Simulation summary

Compound & Space group & Case & Functional & Remark & Quadrupole coupling eQVzz/h of ⁶⁹Ga [MHz] & Net spin on the atom (in its Voronoi cell) [electrons] \\
\hline
wurtzite GaN & P6₃mc, hexagonal & vacancy–fluorine defect pair (V_Ga–F_N), charge +1, spin 1, about Cs symmetry, nucleus: Ga with 4 N at 1.92 to 1.95 Å, 1.92 Å from the atom with the most spin, mean of 2 alike & r2SCAN on HSE06 geometries & the ground state is unsure & -9.28 & -0.006 \\